Simulation summary

| compound | case | method | remark | result |
|---|---|---|---|---|
| a-In–Ga–Zn–O with cation ratio In:Ga:Zn = 4:2:3 | Zn atom (with a share of the trapped electrons; neighbours O at 1.94, 2.07 and 2.08 Å; nearest metal In at 2.78 Å; 2.22 Å from the defect) at an O vacancy holding one H (charge -1; as H on metal; the missing O was bonded to 2 In and 2 Zn; nearest metals In at 2.1 Å, Zn at 2.2 Å, Zn at 2.3 Å, In at 2.4 Å and In at 2.8 Å) | r2SCAN | a learned potential made the glass; it may ionize in a larger cell; metals trap two of the electrons, and in HSE06 such forms are almost never as stable as charge +1 | change in atomic-sphere s occupancy Δn_s (same atom, with the defect minus without) 0.06 |
| bare W(110) surface | reaction MoCl5 → MoCl4* + Cl* at a full inhibitor layer of benzotriazole (bound by benzotriazole → C6H5N3*; 2.0 per nm²), 1.48 nm² cell, gas at 10 Pa | transition-state theory on optB88-vdW//r²SCAN+rVV10 | not checked against measurements; an unconfirmed saddle; the inhibitors move aside, over an unknown barrier; with estimated vibrations | log10(r_net / s⁻¹) per site at 250 °C, competing reactions neglected 4.1; log10(r_net / s⁻¹) per site at 400 °C, competing reactions neglected 4.1; log10(r_net / s⁻¹) per site at 550 °C, competing reactions neglected 4.0 |